Simulation summary

crystal, symmetry, case, functional, remark, result
Al4Mo6O15, "R-3c, No. 167", -, derived from the RPA on the spins' coupling (on r²SCAN+U's orbitals), -, energy gain of the best antiparallel spin arrangement over parallel alignment in the random phase approximation 793 meV per magnetic atom
Ba5Mo3Tc2O15, "R-3m, No. 166", -, r2SCAN, -, bulk modulus B 184 GPa
Mg4BeSi5F30, "R-3, No. 148", -, G0W0 with the Bethe-Salpeter equation (from r²SCAN), -, calculated optical band gap (G0W0-BSE) 12.12 eV; calculated exciton binding energy included in the optical gap 1.52 eV
Sr4ScO5, "I4/m, No. 87", -, r2SCAN, the magnetic order is undecided, largest atomic magnetic moment 0.02 μB; μ_0M_s 0.05 T; modulus of the electron spin polarization P(E_F) 5 %
NiH6C4O6, "P21/c, No. 14", -, r²SCAN+U+rVV10, -, calculated VBM–CBM gap 4.4 eV
NbWMn4, "F-43m, No. 216", "double counting: fixed, bands: r2scan, kelvin: 600", r²SCAN+DMFT at 600 K with a fixed double counting, -, magnetic-ion share of the DMFT DOS at the gap edge where that share is smaller (0 if gapless or if a wide band sets the gap) 0.00 %
LiNbN2 (0001) surface, "R-3m, No. 166", -, r2SCAN, may be polar, surface energy γ 1.9 J/m^2
SrScZrAs3, "P21/m, No. 11", -, r2SCAN, -, shear modulus of elasticity 50 GPa; Young's modulus (Y) 123 GPa
MoO2F2, P63, -, r²SCAN+rVV10, -, mean atomic volume 16 A^3/atom
In3C2, "P21/m, No. 11", -, r2SCAN, -, mass density 6.19 g/cc; cohesive energy E_c 4.47 eV/atom; DOS at E_F 0.28 per eV per atom
YCo4Si2 (110) surface, "P42/mnm, No. 136", -, r2SCAN, -, surface energy γ 1.8 J/m^2
ErMo3, "R-3m, No. 166", -, r2SCAN, -, mean atomic volume 19 A^3/atom
CrSe, "P42/mmc, No. 131", -, r2SCAN, -, formation energy -0.6 eV/atom
SrMn2Ge, "Pna21, No. 33", -, r2SCAN, -, formation energy -0.2 eV/atom
AgCo2InTe6, "P21/c, No. 14", -, r²SCAN+rVV10, -, magnetization M 0.0 μB/atom
ScTi3Mn8, "R3m, No. 160", -, PBEsol, -, magnetization M 0.3 μB/atom
HfCo2Bi, "P3, No. 143", -, r²SCAN+rVV10, -, formation energy -0.2 eV/atom
ScZnGe2, "P4/nmm, No. 129", no spin, r2SCAN, -, calculated VBM–CBM gap 0.0 eV
α-Sr3(PO4)2, -, -, HSE06, -, calculated VBM–CBM gap 7.4 eV
Mg6Ti8N7, "P-3m1, No. 164", -, r2SCAN, -, mean atomic volume 13 A^3/atom
Pb3O2, "Pmmn, No. 59", -, r²SCAN+rVV10, -, mass density 9.87 g/cc; E_compound − E_competing phases 14 meV atom⁻¹; cohesive energy E_c 4.00 eV/atom; DOS at E_F 0.11 per eV per atom
Fe3Sb, P63/mmc, -, r2SCAN, -, largest atomic magnetic moment 2.78 μB; μ_0M_s 1.65 T; modulus of the electron spin polarization P(E_F) 34 %; ferromagnetic stabilization energy relative to the lowest competing magnetic order 46 meV per magnetic atom
BaFe12O19, P63mc, -, r2SCAN, -, formation energy -1.8 eV/atom
Mn(N2H4)(SO4), Pccn, (001) surface, r2SCAN, -, surface energy γ 0.6 J/m^2